Computed values

Crystal, Symmetry, Method, Compression modulus [GPa]
FePtNi3, I4mm, EAM (force field), 164
TaWC, P3m1, PET-OMat-S (machine-learned potential), 269